DFT results

- interstitial B at the Σ5 (310)[001] symmetric tilt grain boundary in fluorite NiSi2, one solute atom per 0.92 nm²: RPBE (remark: not checked against measurements) ΔE_seg for the preferred segregation site, vs an interstitial site in bulk NiSi2 (<0 = bound) -2.95 eV